First-principles data

Task: estimate the HSE result for the (102) facet of tetragonal Zn3BeS4 [I-42m, No. 121] (S termination above Zn3BeS2, from the bulk band edges).
Answer: electron affinity 2.83 eV

Q: What does HSE give for the (001) facet of tetragonal PbZr3O8 [I-42m, No. 121] (2 O termination above PbZr, from the bulk band edges)?
A: The electron affinity is 4.58 eV.